First-principles data

- NiAg₂CuO₄ (P2/m), Mg-for-Ni substitution (MgNi), 1 out of 4: PBEsol cell length a 5.141 Å, length of lattice vector b 2.924 Å, lattice parameter c 6.294 Å, average of the 6 shortest interatomic distances from the doping site 2.059 Å, relative change in mean atomic volume 0.262 %
- CsNa₂H₂F (Immm), neutral H monovacancy (VH), cell size N_atoms = 30: BEEF-vdW total spin magnetic moment of the cell 1 μ_B, highest spin moment of any atom 0.018 μ_B
- Au₂Cu (P-62m): vdW-DF3-opt1 density of states within about 0.2 eV of the Fermi energy 0.289 states/eV per atom
- La₂Rh₅B₄ (Fmmm): MS0 density of states within about 0.4 eV of the Fermi energy 0.304 states/eV per atom
- Zr₄Bi₃ (I-43d), neutral Zr monovacancy (VZr), cell size N_atoms = 28: PBEsol density of states within about 0.4 eV of the Fermi energy 0.770 states/eV per atom
- 4H-Ag (P63/mmc), Sn substituting for Ag (site 1 of 2), 1 in 36: r²SCAN (remark: doubtful) substitution energy E_sub -0.19 eV
- TlCuHfS₃ (Cmcm): HSE06 computed largest energy gap near the Fermi level 1.781 eV, computed highest occupied to lowest unoccupied eigenvalue gap 1.781 eV
- Hf₂RhNiCu₂Al₂ (P-4m2), neutral Hf on the Rh site (HfRh), cell size N_atoms = 32: r²SCAN-L density of states within about 0.4 eV of the Fermi energy 0.579 states/eV per atom